Simulation summary

We ran r2SCAN+rVV10 on a cluster of 5 bismuth atoms on hydroxylated monoclinic HfO2(-111) with terminal and bridging OH densities of 2.3 and 2.3 per nm² (minimum-energy piled-up or vertical arrangement) and found that its minimum Bi-Bi interatomic distance in the cluster is 2.96 Å, its minimum distance to surface H atoms is 2.93 Å, its net atomic charge summed over the cluster, Bader method is 0.20 e, its ms of the cluster (Hirshfeld, net) is 0.7 Bohr magnetons and its energy to detach the cluster from the support with its shape held frozen (positive if bound) is 1.26 eV.